Crystal; Symmetry; System; Theory; Result; measured
tetragonal bismuthyl chloride; P4/nmm, #129; -; PBE+D3(BJ); "length of lattice vector a 3.907 Å; length of lattice vector c 7.328 Å; mass per unit volume 7.730 g/cm^3; average nearest-neighbor distance ⟨dNN⟩ 2.576 Å"; a = 3.887, c = 7.354 Å (bismoclite), density 7.72 g/cm³ (tetragonal, 298 K)
SnPtSe4; -; sheet, +1.2% uniaxial strain in its plane, at right angles to a shortest lattice vector; DFT (PBE); "length of lattice vector a 3.806 Å; lattice parameter b 6.668 Å; average nearest-neighbor distance ⟨dNN⟩ 2.576 Å; separation of the outermost nuclei along the surface normal 2.997 Å; shortest Pt nearest-neighbour distance 2.543 Å; distance from Pt to its farthest first-shell neighbor 2.544 Å"; -
WP; P-6m2; -3% biaxial strain in the (0001) plane; DFT (PBEsol); "length of lattice vector a 3.116 Å; length of lattice vector c 3.266 Å; mass per unit volume 12.99 g/cm^3; average nearest-neighbor distance ⟨dNN⟩ 2.430 Å; shortest P nearest-neighbour distance 2.430 Å; distance from P to its farthest first-shell neighbor 2.430 Å"; unstrained WP (MnP-type, Pnma): density 12.3 g/cm³
TaSn4S10; P-3m1, #164; uniaxially strained by -0.8% along [1-100]; rVV10; "length of lattice vector a 3.654 Å; length of lattice vector c 29.42 Å; mass per unit volume 4.743 g/cm^3; average nearest-neighbor distance ⟨dNN⟩ 2.585 Å; shortest S nearest-neighbour distance 2.545 Å; distance from S to its farthest first-shell neighbor 2.606 Å"; -
VN (vanadium(III) nitride); Fm-3m, #225; -; DFT (PBEsol); "length of lattice vector a 4.073 Å; mass per unit volume 6.386 g/cm^3; average nearest-neighbor distance ⟨dNN⟩ 2.036 Å; shortest distance between vanadium and a neighbouring atom 2.036 Å"; a = 4.13 Å (NaCl type), density 6.102 g/cm³ (NaCl type, X-ray density)
IrAgCd4Al2; R3m, #160; at p = 10 GPa; DFT (PBEsol); "length of lattice vector a 4.299 Å; length of lattice vector c 26.02 Å; mass per unit volume 9.613 g/cm^3; average nearest-neighbor distance ⟨dNN⟩ 2.621 Å; shortest Ag nearest-neighbour distance 2.767 Å; distance from Ag to its farthest first-shell neighbor 2.869 Å"; -
HfZr4O10; I4/m, #87; biaxially strained by +0.75% in the (001) plane; DFT (PBEsol); "length of lattice vector a 8.057 Å; length of lattice vector c 5.043 Å; mass per unit volume 7.135 g/cm^3; average nearest-neighbor distance ⟨dNN⟩ 2.192 Å; shortest O nearest-neighbour distance 2.187 Å; distance from O to its farthest first-shell neighbor 2.204 Å"; -
Mn2FePtZn4; Pmmm; -1% uniaxial strain along [100]; DFT (PBEsol); "length of lattice vector a 2.677 Å; lattice parameter b 5.297 Å; length of lattice vector c 7.350 Å; mass per unit volume 9.915 g/cm^3; average nearest-neighbor distance ⟨dNN⟩ 2.606 Å; shortest Pt nearest-neighbour distance 2.649 Å"; -
Au2PbPSb; Amm2, #38; -; DFT (PBE); "length of lattice vector a 12.09 Å; lattice parameter b 3.616 Å; length of lattice vector c 12.18 Å; mass per unit volume 9.401 g/cm^3; average nearest-neighbor distance ⟨dNN⟩ 2.524 Å; shortest Sb nearest-neighbour distance 2.528 Å"; -
hcp hafnium metal; P63/mmc, #194; -; DFT (PBE); "length of lattice vector a 3.202 Å; length of lattice vector c 5.055 Å; mass per unit volume 13.21 g/cm^3; average nearest-neighbor distance ⟨dNN⟩ 3.132 Å; shortest distance between hafnium and a neighbouring atom 3.132 Å"; a = 3.188, c = 5.042 Å (α, hcp, 273 K), density 13.31 g/cm³ (hexagonal, 298 K)
Ta2CrN3; P-62m, #189; at p = 9 GPa; DFT (PBEsol); "length of lattice vector a 5.011 Å; length of lattice vector c 2.854 Å; mass per unit volume 12.20 g/cm^3; average nearest-neighbor distance ⟨dNN⟩ 1.962 Å; shortest Cr nearest-neighbour distance 1.881 Å; distance from Cr to its farthest first-shell neighbor 1.881 Å"; -
Ga6N5P; Cm; -; DFT (PBEsol); "length of lattice vector a 12.19 Å; lattice parameter b 3.290 Å; length of lattice vector c 7.844 Å; mass per unit volume 5.697 g/cm^3; average nearest-neighbor distance ⟨dNN⟩ 1.982 Å; conventional unit cell angle β 105.7 deg"; -